Computed values

A surface Ru atom (bonded to 9 Ru, and to N of the adsorbate; 0.1 Å above the adsorbate-free surface's top heavy atom) beside intact adsorbed NF3 on clean Ru(0001) (surface coverage 0.99 nm⁻²) was studied in r2SCAN on r2SCAN+rVV10 geometries (remark: at best metastable, as a reacted form is lower), where its ground-state Bader charge of Ru equals 0.07 e and its Bader charge of Ru with the core hole (hole charge included) equals -0.21 e. A surface Ru atom (bonded to 6 Al and 4 Ru, and to N of the adsorbate; 0.2 Å above the adsorbate-free surface's top heavy atom) beside reacted SiMe3(NHSiMe3) (split into C5H16NSi2 (on Ru) and CH3 (on Ru)) on bare RuAl(110) (coverage 1.00 per nm²) was studied in r2SCAN on r2SCAN+rVV10 geometries (remark: other products may be lower), where its ground-state Bader charge of Ru equals -1.53 e and its Bader charge of Ru with the core hole (hole charge included) equals -1.39 e. Within r²SCAN, Ru migration by the interstitial mechanism in ZrC (space group Fm-3m) is found to have a Bader charge on Ru in the most stable configuration of 0.09 e, a local magnetic moment on Ru in the most stable configuration of 0.0 Bohr magnetons, a defect-induced volume change upon relaxation, lowest-energy state of 23.8 Å³, a shortest Ru-C distance in the lowest-energy state of 1.96 angstrom and a shortest Ru-Zr distance in the lowest-energy state of 2.17 angstrom. an Ru atom inserted into amorphous Si3N4 (total cell charge -1, mean over cells of the lowest-energy site) was studied in r²SCAN (remark: a learned potential made the glass; the guest binds to a flaw of the glass in some cells), where its Bader charge of Ru equals -0.33 e and its total magnetisation equals 1 Bohr magnetons.